Calculated properties

β-Si3N4(0001) with 6.0 NH2 and 6.0 NH per nm², surface N atom (bonded to 2 H and Si, and to Hf of the adsorbate; 0.1 Å above the adsorbate-free surface's top heavy atom) beside the adsorbed product of the step N-Hf(NH2)(NEtMe)2* + NH3 → N-Hf(NH2)2(NEtMe)* + HNEtMe (earlier: Hf(NEtMe)4 binds at N-H and loses NEtMe as HNEtMe, then NH3 replaces the grafted group's NEtMe with NH2, releasing HNEtMe), coverage 0.67 per nm²
functional: r2SCAN on r2SCAN+rVV10 geometries
remark: the product may have lower forms
Bader atomic charge q(N) in the electronic ground state: -1.61 e
final-state partial charge on N from Bader analysis, including the charge of the core hole: -1.43 e